compound; symmetry; case; theory; density of states within about 0.2 eV of the Fermi level [states/eV per atom]; mean Fermi velocity [10⁵ m/s]; energy relative to the unstrained cell [meV/atom]; uniaxial stress, positive in tension [GPa]
Cu2 Ge1 V1; I4/mmm; uniaxial strain ε = +1% along [110]; DFT-PBEsol; 0.839; 3.300; 0.884; 2.391